Simulation summary

At the CHGNet 0.3.0 (machine-learned potential) level, the (110) surface of Heusler LuAu$_{2}$In (film thickness 7.4 Å) shows a surface energy of 0.39 J m⁻².
At the r2SCAN meta-GGA level, C incorporated on the N sublattice in 2H-AlN (with 6.25% carbon) shows a computed largest eigenvalue gap in the neighborhood of the Fermi level of 3.617 eV and a computed HOMO-LUMO energy gap ΔE$_{HL}$ of 0.869 eV. When undoped AlN (wurtzite, P63mc) is measured, the band gap is 6.2 eV (298 K).